First-principles data

r2SCAN+D3(BJ) predicts that Sr2AlTaO6 in Fm-3m (on the lattice of Ba2AlTaO6) has a frequency of the lowest Γ-point optical mode (negative values denote imaginary frequencies) of 68.14 cm-1, an orientationally averaged electronic relative permittivity ε<sub>r</sub>,∞ of 4.007, a static refractive index n(0) averaged over directions of 2.002 and a birefringence Δn (n<sub>e</sub> − n<sub>o</sub>) of 0.000.

PBEsol predicts that Rb<sub>2</sub>S<sub>2</sub>Te in Cmc2<sub>1</sub> (+3% biaxial strain in the (001) plane) has a frequency of the lowest Γ-point optical mode (negative values denote imaginary frequencies) of 39.86 cm-1.

PBEsol predicts that GaSc2AlN4 in Pmmm has a frequency of the lowest Γ-point optical mode (negative values denote imaginary frequencies) of 64.02 cm-1.

N12 predicts that AgAuK<sub>2</sub>Te<sub>2</sub> in P-6m2 has a frequency of the lowest Γ-point optical mode (negative values denote imaginary frequencies) of 40.47 cm-1.

PBEsol gives CuGe<sub>2</sub>LaNi in I-4m2 a frequency of the lowest Γ-point optical mode (negative values denote imaginary frequencies) of 49.00 cm-1, a phonon contribution to the basal-plane electrical resistivity at 300 K of 20.37 uOhm cm, a c-axis electron-phonon resistivity at 300 K of 11.18 uOhm cm, a dimensionless electron–phonon coupling λ<sub>el</sub>-ph of 0.349 and an electronic MFP λ<sub>e</sub> (T = 300 K) of 8.509 nm.

r2SCAN+D3(BJ) predicts that Cs2SrOsO6 in Fm-3m has a frequency of the lowest Γ-point optical mode (negative values denote imaginary frequencies) of 88.63 cm-1, an orientationally averaged electronic relative permittivity ε<sub>r</sub>,∞ of 4.159, a static refractive index n(0) averaged over directions of 2.039 and a birefringence Δn (n<sub>e</sub> − n<sub>o</sub>) of 0.000.

PBEsol gives Fe<sub>5</sub>Li in P4/mmm (remark: doubtful) a frequency of the lowest Γ-point optical mode (negative values denote imaginary frequencies) of 84.57 cm-1.

LDA gives CO<sub>3</sub>Rb in R-3c a frequency of the lowest Γ-point optical mode (negative values denote imaginary frequencies) of 40.50 cm-1.

r2SCAN gives CaPt<sub>2</sub>SrZn in Imm2 a frequency of the lowest Γ-point optical mode (negative values denote imaginary frequencies) of 84.07 cm-1.

r2SCAN predicts that AgScSe<sub>2</sub> in R3m (+3% uniaxial strain along [0001], other dimensions held) has a frequency of the lowest Γ-point optical mode (negative values denote imaginary frequencies) of 40.27 cm-1, an orientationally averaged electronic relative permittivity ε<sub>r</sub>,∞ of 8.299 and a static refractive index n(0) averaged over directions of 2.881.

PBEsol gives Ga3Al4As7 in I-4m2 a frequency of the lowest Γ-point optical mode (negative values denote imaginary frequencies) of 47.58 cm-1.

r2SCAN gives magnesium pyrovanadate in P-1 (-3% biaxial strain in the (010) plane, other dimensions held) a frequency of the lowest Γ-point optical mode (negative values denote imaginary frequencies) of 81.37 cm-1, an orientationally averaged electronic relative permittivity ε<sub>r</sub>,∞ of 3.896 and a static refractive index n(0) averaged over directions of 1.974.

PBEsol gives sodium peroxide in P-6m2 a frequency of the lowest Γ-point optical mode (negative values denote imaginary frequencies) of 155.8 cm-1.

PBEsol gives HfVCN in P-6m2 a frequency of the lowest Γ-point optical mode (negative values denote imaginary frequencies) of 99.20 cm-1.

PET-OMAD-S (machine-learned potential) gives LiO<sub>4</sub>RbW in I-4 a frequency of the lowest Γ-point optical mode (negative values denote imaginary frequencies) of 64.15 cm-1.

r2SCAN predicts that Hg4CdSeTe4 in R3m (+2.4% shear strain between [11-20] and [0001]) has a frequency of the lowest Γ-point optical mode (negative values denote imaginary frequencies) of 14.85 cm-1.

PBEsol gives Heusler Fe<sub>2</sub>GaV (-2.25% biaxial strain in the (001) plane, other dimensions held) a frequency of the lowest Γ-point optical mode (negative values denote imaginary frequencies) of 230.0 cm-1.

PET-OMAD-S (machine-learned potential) predicts that InGeSb in P213 has a frequency of the lowest Γ-point optical mode (negative values denote imaginary frequencies) of -33.51 cm-1.

r2SCAN predicts that Al<sub>2</sub>LiY<sub>3</sub> in P4/mmm (on the lattice of Sc3LiAl2) has a frequency of the lowest Γ-point optical mode (negative values denote imaginary frequencies) of 98.03 cm-1.

r2SCAN gives Al<sub>2</sub>Co<sub>2</sub>Si in P-3m1 (-2% uniaxial strain along [0001]) a frequency of the lowest Γ-point optical mode (negative values denote imaginary frequencies) of 237.9 cm-1.

PBEsol predicts that GeK<sub>2</sub>S<sub>3</sub>SeTh in Pm (on the lattice of K2ThSnSeS3) has a frequency of the lowest Γ-point optical mode (negative values denote imaginary frequencies) of -99.14 cm-1, an orientationally averaged electronic relative permittivity ε<sub>r</sub>,∞ of 6.229 and a static refractive index n(0) averaged over directions of 2.496.

PBEsol predicts that Cl<sub>6</sub>In<sub>2</sub>LaRb in R3 has a frequency of the lowest Γ-point optical mode (negative values denote imaginary frequencies) of 42.20 cm-1, an orientationally averaged electronic relative permittivity ε<sub>r</sub>,∞ of 3.319, a static refractive index n(0) averaged over directions of 1.822 and a birefringence Δn (n<sub>e</sub> − n<sub>o</sub>) of -0.031.

r2SCAN predicts that Ag<sub>3</sub>HfNaS<sub>4</sub> in P-43m (+1.12% shear strain between [001] and [110]) has a frequency of the lowest Γ-point optical mode (negative values denote imaginary frequencies) of 35.14 cm-1, an orientationally averaged electronic relative permittivity ε<sub>r</sub>,∞ of 4.636 and a static refractive index n(0) averaged over directions of 2.153.

PBEsol predicts that Ga3C in R-3m has a frequency of the lowest Γ-point optical mode (negative values denote imaginary frequencies) of 32.12 cm-1.

PET-OMAD-S (machine-learned potential) predicts that Zn2ZrN2 in P-3m1 (on the lattice of Mg2ZrN2) has a frequency of the lowest Γ-point optical mode (negative values denote imaginary frequencies) of -67.28 cm-1.

LDA predicts that Ni<sub>3</sub>Sn in P6<sub>3</sub>/mmc has a frequency of the lowest Γ-point optical mode (negative values denote imaginary frequencies) of 103.0 cm-1.

HSE06 predicts that AlAsIn<sub>3</sub>N<sub>2</sub>P in P1 (-3% uniaxial strain along [001], other dimensions held) has a frequency of the lowest Γ-point optical mode (negative values denote imaginary frequencies) of 81.60 cm-1.

SevenNet-l3i5 (machine-learned potential) predicts that Al<sub>4</sub>NbTi in Amm2 has a frequency of the lowest Γ-point optical mode (negative values denote imaginary frequencies) of 158.6 cm-1.

HSE06 predicts that B19 NbPt has a frequency of the lowest Γ-point optical mode (negative values denote imaginary frequencies) of 80.60 cm-1.

CHGNet 0.3.0 (machine-learned potential) gives A15 Cr<sub>3</sub>Ge (-1.5% biaxial strain in the (111) plane) a frequency of the lowest Γ-point optical mode (negative values denote imaginary frequencies) of 83.04 cm-1.

HISS predicts that Co<sub>3</sub>Ni in Pm-3m (at 3 GPa) has a frequency of the lowest Γ-point optical mode (negative values denote imaginary frequencies) of 212.0 cm-1.

PET-OMAD-S (machine-learned potential) predicts that ordered AlAs<sub>0.5</sub>Sb<sub>0.5</sub> in P-4m2 (+2.4% biaxial strain in the (001) plane) has a frequency of the lowest Γ-point optical mode (negative values denote imaginary frequencies) of 79.60 cm-1, a mean phonon thermal conductivity κ<sub>ph</sub> at a temperature of 300 K of 35.08 W/m·K, a basal-plane (⊥ c) lattice thermal conductivity at T = 300 K of 37.48 W/m·K, a lattice thermal conductivity κ<sub>L</sub> along c at 300 K of 30.28 W/m·K and an average lattice thermal conductivity of the isotopically pure crystal at 300 K of 35.65 W/m·K.